Simulation summary

According to DFT-PBEsol, cubic AuCuDy2 (Fm-3m, no. 225) ([110], [001] shear strain component = +3%) has a net spin moment of 2.36 Bohr magnetons per atom.
According to DFT-HSE06, trigonal Re3TaTi2 (P3m1, no. 156) (remark: doubtful: it includes the strain energy of another functional's geometry) has an enthalpy of formation of -0.40 eV per atom.
At the revPBE0+SOC level, wolframite-type TaScO4 (P2/c, no. 13) (-1% uniaxial deformation along [100]) shows a calculated smallest direct gap of 6.620 eV.
According to PET-OMat-S (machine-learned potential), cubic PdIrBa2O6 (Fm-3m, no. 225) (remark: not the ground state; without LO-TO splitting) has a highest optical phonon frequency at Γ of 575 cm^-1.
At the DFT-r2SCAN level, antiperovskite Sc3InN (Pm-3m) shows a density of electronic states g(E) within roughly 0.4 eV on either side of the Fermi level of 0.457 states/eV per atom.
At the BEEF-vdW level, monoclinic Ag2CS3 (P21/m, no. 11) shows a V/N of 23.1 Å3/atom.
At the DFT-PBEsol level, rhombohedral ordered In0.2Ga0.2Al0.6N (R3m, no. 160) shows a calculated smallest direct gap of 1.086 eV.
According to PET-MAD-S 1.6 (machine-learned potential), tetragonal AlAuCa (P4/nmm, no. 129) has a lowest zone-center optical phonon frequency (negative if imaginary) of 67.99 cm^-1.
According to optB88-vdW, CdI2-type SiS2 ([11-20], [0001] shear strain component = +1.2%) has a strain energy per atom of 0.095 meV/atom and a shearing stress (τ) of 0.129 GPa.
At the DFT-r2SCAN level, tetragonal ordered CsAgSe0.5Te0.5 (P4mm, no. 99) shows a calculated E_g of 1.31 eV.
At the HISS level, trigonal V3TiC2 (P3m1, no. 156) shows a V/N of 10.8 Å3/atom.
According to B3PW91, tetragonal ordered Mg0.4Zn0.6O (I4/mmm, no. 139) has a calculated smallest direct gap of 4.797 eV. Measurements on Mg0.4Zn0.6O (alloy, wurtzite, P63mc) find an optical gap of 4.35 eV (film, 298 K, direct-gap plot, excitonic edge, barrier layer, optical transmittance).
At the DD-r2SCANH level, Lu2YAlO6 (R-3) (on the lattice of La2YAlO6) shows a calculated E_g of 6.29 eV.
According to DFT-HSE06, LuCuO2 (R-3m) has a calculated smallest direct gap of 4.133 eV.
According to DFT-PBEsol, orthorhombic AlGaZn2La (Imm2, no. 44) has a lowest zone-center optical phonon frequency (negative if imaginary) of 84.14 cm^-1, a total EPC strength λ of 0.319 and a 300 K electron mean free path of 10.90 nm.
According to DFT-r2SCAN, tetragonal Pd5GeP (P4/mmm, no. 123) has a ρ of 10.13 g/cm^3, a mean NN distance of 2.509 Å, an a of 3.895 Å, a c-axis lattice parameter of 6.871 Å and an average distance from the Ge site to its 12 nearest neighbors of 2.785 Å.
According to DFT-r2SCAN, trigonal ordered AlP0.5As0.5 (P3m1, no. 156) (at 2 GPa) has a lowest zone-center optical phonon frequency (negative if imaginary) of 91.40 cm^-1, an orientation-averaged phonon thermal conductivity at 300 K of 62.53 W/m-K, an in-plane (⊥ c) lattice thermal conductivity at 300 K of 69.40 W/m-K, a κ_L,c(300 K) of 48.80 W/m-K and an orientation-averaged phonon thermal conductivity at 300 K for isotopically pure material of 62.53 W/m-K.
At the OFR2 level, orthorhombic Nb3ZrC4 (Pmmm, no. 47) shows a V/N of 11.6 Å3/atom.
At the HSE12s+SOC level, monoclinic Sn3Pb2MgTe6 (C2/m, no. 12) shows a calculated E_g of 0.41 eV.
At the HISS level, rhombohedral Bi3Cd2Mg2K (R-3m, no. 166) shows a V/N of 32.5 Å3/atom.
According to PBEsol+SOC, orthorhombic Pr2LiO3H (Immm, no. 71) has a density of electronic states g(E) within roughly 0.2 eV on either side of the Fermi level of 2.048 states/eV per atom, a maximum spin magnetic moment on a single atom of 1.828 μB and a maximum on-site orbital magnetic moment (absolute value) of 1.666 μB.
According to HISS, trigonal RhIrBaO6 (P312, no. 149) (remark: doubtful) has a calculated smallest direct gap of 1.125 eV.
According to TASK, tetragonal ordered Sn0.5Ge0.5Se2 (P-42c, no. 112) has a calculated smallest direct gap of 1.270 eV.
At the DFT-HSE06 level, tetragonal ZnIrMo (P4mm, no. 99) shows an enthalpy of formation of -0.23 eV per atom.